Simulation summary

AgPd₆Mo (P4/mmm, no. 123) by DFT-r2SCAN -> intensity reflection coefficient at 450 nm 67 %, intensity reflection coefficient at 550 nm 68 %, intensity reflection coefficient at 633 nm 70 %, intensity reflection coefficient at 650 nm 70 %
In₄Ca (Imma, no. 74) by DFT-r2SCAN -> In 5s orbital occupancy per atom 1.3, mean energy of the filled indium 5s states measured from the Fermi level -5.04 eV, In 5p orbital occupancy per atom 2.1, mean energy of the filled indium 5p states measured from the Fermi level -2.99 eV
ZrCuRbS₃ (Cmcm, no. 63) by DFT-r2SCAN -> rate of change of the band gap with pressure -6.3 meV/GPa, calculated ∂E_g/∂(ln V) 0.25 eV, calculated volume deformation potential of the minimum direct band gap 0.25 eV, bulk modulus 39.9 GPa
Al₈Ag (I4/mmm, no. 139) by DFT-r2SCAN -> hyperbolic bandwidth 0.00 eV, average imaginary part of the interband relative permittivity (800–2500 nm) 89
GeP₂S₆ (R3, no. 146) by r2SCAN+rVV10 -> electron mass m* in the basal (ab) plane 0.44 mₑ, electron effective mass along [001] 0.59 mₑ
C₁₆H₁₆O₂ (P2₁/c, no. 14) by r2SCAN+rVV10 -> average volume of carbon atoms by Bader partitioning 9.8 Å^3, average volume of hydrogen atoms by Bader partitioning 6.3 Å^3, average volume of oxygen atoms by Bader partitioning 17.7 Å^3
Au₄CaBa₈ (C2/m, no. 12) by DFT-r2SCAN -> density of states at the Fermi level 0.85 per eV per atom
Rh₅Mg₃P₂ (P4/mbm, no. 127) by DFT-r2SCAN -> real part ε_1 of the complex permittivity for 633 nm light -3.5, imaginary part of the dielectric function at 633 nm 15
Sr3LaIn4 (P4/mmm) by DFT-r2SCAN -> B_0 35 GPa
C₇H₁₀FN₃O₃S (P1̄, no. 2) by r2SCAN+rVV10 -> energy above hull (E_hull) 178 meV/atom, E_coh per atom 4.64 eV per atom, density 1.63 g/cc
Al₃Ni₄Mg (P4/mmm, no. 123) by DFT-r2SCAN -> average Mg Bader charge 1.56 e, average Ni Bader charge -1.81 e, average Al Bader charge 1.89 e
Ba4MgSn3O12 (Im-3m) by DFT-r2SCAN -> ε_2 at 3 eV excluding the intraband (Drude) term 0.02, ε_2 at 5 eV excluding the intraband (Drude) term 0.76
Tl3CrSb2Se6 (C2/m) by r2SCAN+rVV10 shifted to the HSE06 gap -> calculated absorption onset energy minus bandgap 0.36 eV, absorption threshold for vertical transitions at α = 10 μm⁻¹ 1.36 eV, direct absorption coefficient at 589 nm 32 per μm, theoretical maximum power conversion efficiency of a 0.5 μm thick solar cell from direct absorption 14.8 %
Ga₂RhZr₂ (P4/mbm, no. 127) by DFT-r2SCAN -> d_NN(Ga–Ga) 2.50 Å, d_NN(Rh–Ga) 2.58 Å, d_NN(Zr–Ga) 2.71 Å
TaHf₅C₄ (C2/m, no. 12) by DFT-r2SCAN -> ε_2 at 0.5 eV excluding the intraband (Drude) term 53, ε_2 at 0.75 eV excluding the intraband (Drude) term 48, ε_2 at 1 eV excluding the intraband (Drude) term 31, ε_2 at 1.25 eV excluding the intraband (Drude) term 22, ε_2 at 1.5 eV excluding the intraband (Drude) term 19, ε_2 at 2 eV excluding the intraband (Drude) term 16
SnSc₄Te₄ (C2/m, no. 12) by r2SCAN+rVV10 -> average volume of scandium atoms by Bader partitioning 12.1 Å^3, average volume of tin atoms by Bader partitioning 38.0 Å^3, average volume of tellurium atoms by Bader partitioning 40.9 Å^3
GaIn₂Pd₄Ca (R3̄m, no. 166) by DFT-r2SCAN -> density of states at the Fermi level 0.33 per eV per atom
C₁₁H₁₁BrN₂O₂ (P2₁, no. 4) by r2SCAN+rVV10 shifted to the HSE06 gap -> zero-frequency electronic refractive index 1.73, optical dielectric constant 2.98, index of refraction n for 589 nm light 1.76, Δn(λ → ∞) 0.129, birefringence at a wavelength of 589 nm 0.146, constringence 30
C14H18Cl2N2Pt (P21/c) by r2SCAN+rVV10 -> EFG V_zz (N) -3.12 ×10²¹ V/m², η_Q(N) 0.18, absolute value of eQV_zz/h at the nitrogen nucleus 1.54 MHz, frequency of the uppermost N NQR line 1.23 MHz, EFG V_zz (Cl) 21.2 ×10²¹ V/m², η_Q(Cl) 0.12
AgRbCsSb (Ama2, no. 40) by r2SCAN+rVV10 -> density-of-states mass of conduction electrons 0.64 mₑ, conduction-band effective DOS at room temperature 1.3e+19 cm⁻³, gap to the next-higher conduction band 0.13 eV, m_h 3.6 mₑ, m_h* (DOS) 6.1 mₑ, effective valence band density of states (300 K) 3.8e+20 cm⁻³
ZnCrMg₁₄ (Amm2, no. 38) by DFT-r2SCAN -> Cr 3d orbital occupancy per atom 5.2, mean energy of the filled chromium 3d states measured from the Fermi level -1.94 eV, Zn 3d orbital occupancy per atom 10, mean energy of the filled zinc 3d states measured from the Fermi level -7.36 eV
SnCoTcTi (F4̄3m, no. 216) by DFT-r2SCAN -> average Ti Bader charge 1.36 e, average Tc Bader charge -0.93 e, average Co Bader charge -0.58 e, average Sn Bader charge 0.14 e
ScPoI (Pmmn, no. 59) by r2SCAN+rVV10 -> EFG V_zz (I) -18.6 ×10²¹ V/m², η_Q(I) 0.18, absolute value of eQV_zz/h at the iodine nucleus 309 MHz, frequency of the uppermost I NQR line 92.2 MHz
La2IrCu3Ga4 (P-4m2) by DFT-r2SCAN -> free-carrier plasma energy without interband screening 3.98 eV, minimum Drude plasma frequency over polarization directions 2.64 eV, lowest plasmon frequency 13.52 eV, localized surface plasmon resonance quality factor −ε_1/ε_2 at 633 nm 0.47, fraction of incident sunlight absorbed by an opaque specimen 36 %, luminous transmittance T_lum for a 10 nm thin film 30 %
Zn₂HgTl₂I₆ (P1̄, no. 2) by r2SCAN+rVV10 -> barycentre of the filled part of the Zn 3d band referenced to the valence band edge E_v -6.41 eV, I 5p orbital occupancy per atom 5.4, barycentre of the filled part of the I 5p band referenced to the valence band edge E_v -1.64 eV
Ti3Cu2Zn (P4/mmm) by DFT-r2SCAN -> elastic stiffness C11 165 GPa, elastic stiffness C12 117 GPa, elastic stiffness C13 113 GPa, elastic stiffness C33 156 GPa, elastic stiffness C44 90.4 GPa, elastic stiffness C66 74.3 GPa
RhCoMg₂Sb₂ (Ibam, no. 72) by DFT-r2SCAN -> m(Co) 1.24 μB, m(Rh) 0.05 μB
Sn₅Mg₂ (P4/mbm, no. 127) by DFT-r2SCAN -> volume 25 Å3/atom
Sc₃Te₂Se (C2/m, no. 12) by DFT-r2SCAN -> 3d-projected local density of states at the Fermi level per eV per scandium atom 0.71, 5s-projected local density of states at the Fermi level per eV per tellurium atom 0.005, 5p-projected local density of states at the Fermi level per eV per tellurium atom 0.042, 4p-projected local density of states at the Fermi level per eV per selenium atom 0.018
Cs₂IF₇ (C2/c, no. 15) by DFT-r2SCAN -> Cs 5p orbital occupancy per atom 6.0, barycentre of the filled part of the Cs 5p band referenced to the valence band edge E_v -5.57 eV, I 5p orbital occupancy per atom 1.8, barycentre of the filled part of the I 5p band referenced to the valence band edge E_v -6.31 eV, F 2p orbital occupancy per atom 5.6, barycentre of the filled part of the F 2p band referenced to the valence band edge E_v -2.75 eV
TiCrAg (P4/nmm) by DFT-r2SCAN -> intensity reflection coefficient at 450 nm 54 %, intensity reflection coefficient at 550 nm 58 %, intensity reflection coefficient at 633 nm 60 %, intensity reflection coefficient at 650 nm 61 %
C₈H₅FeNO₂S (P1̄, no. 2) by r2SCAN+rVV10 shifted to the HSE06 gap -> absorption threshold for vertical transitions at α = 1 μm⁻¹ 4.10 eV, calculated absorption onset energy minus bandgap 0.07 eV, absorption threshold for vertical transitions at α = 10 μm⁻¹ 4.75 eV, direct absorption coefficient at 589 nm 0.00 per μm, theoretical maximum power conversion efficiency of a 0.5 μm thick solar cell from direct absorption 0.0 %